DFT results

[r2SCAN meta-GGA] In-Ga-Zn oxide (amorphous, 2:1:1 metal atomic ratio), O atom (bonded to 2 In and 1 Zn; 2.73 Å from the defect) at an O vacancy (charge +2; the missing O was bonded to 3 In and 1 Zn; nearest metals In at 2.2 Å, In at 2.2 Å, In at 2.4 Å, Zn at 2.9 Å and In at 3.6 Å) (remark: not checked against measurements; a learned potential made the glass; includes a lasting rearrangement of the glass; without the cell's charged background, about 0.2 eV higher per unit of positive charge; with the core hole its sign may differ): O 1s binding energy shift without final-state effects, relative to the O average in the defect-free film = -0.74 eV, defect-induced initial-state shift in the O 1s binding energy of the same atom = -0.02 eV